DFT results

Task: estimate the MS1 result for MoNi<sub>3</sub>Pd<sub>4</sub> [P-4m2] (remark: doubtful: it includes the strain energy of another functional's geometry).
Answer: E<sub>form</sub> 0.04 eV per atom